Er(OH)Se [R-3m, no. 166] was studied in r2SCAN+rVV10, where its formation energy equals -2.20 eV per atom.